TaWN2 (space group P3m1) (+4.5% biaxial strain in the (0001) plane) was studied in DFT (PBE), where its near-Fermi-level density of states (DOS, window half-width ≈ 0.2 eV) equals 0.618 states/eV per atom, its average Fermi velocity equals 3.350 10⁵ m/s, its strain energy per atom equals 35.90 meV per atom and its mean in-plane normal stress in the tension-positive convention equals 9.529 GPa.